Computed values

Calculations on a Ga atom (bonded to 4 O; 3.03 Å from the defect) at interstitial H (charge -1; as a hydroxyl; nearest metals Ga at 2.5 Å, Zn at 2.6 Å, Ga at 2.6 Å, In at 2.8 Å and Ga at 3.0 Å) in InGaZnO$_{4}$ quenched into the amorphous state at 270 K ps⁻¹ with r2SCAN (remark: such values missed their lab check; a learned potential made the glass; metals trap two of the electrons, and in HSE06 such forms are almost never as stable as charge +1; includes a lasting rearrangement of the glass) yield a ⁷¹Ga NMR quadrupolar coupling parameter C_Q of 20.6 MHz and a quadrupolar asymmetry of 0.21.